Simulation summary

Calculations on a neutral vacancy on the oxygen sublattice in Fe₄C₁₃O₁₂S₄ [P1̄] (O-rich) with r2SCAN+rVV10 yield an E_f of 5.60 eV. Calculations on RuOs₃ [P6̄m2] with DFT (r2SCAN) yield a calculated density of 20.08 g cm⁻³, a formation energy with respect to competing phases of 8 meV atom⁻¹, a cohesive energy of 7.60 eV per atom and a DOS at E_F of 0.63 per eV per atom.